Simulation summary

According to HSE06 hybrid DFT, substitutional iron on the germanium site in zinc blende GeSi (ordered cell, neutral defect) (remark: from a small supercell, whose images affect the defect strongly) has an on-site force constant of Fe (in any direction) of 14.9 eV/Å². At the r2SCAN meta-GGA level, iron at an interstitial site in bixbyite In2O3 in Ia-3 (net charge: +3, number of unpaired electrons: 5) shows an on-site force constant of Fe (softest direction) of 12.9 eV/Å², an on-site force constant of Fe (intermediate direction) of 12.9 eV/Å² and an on-site force constant of Fe (stiffest direction) of 14.4 eV/Å².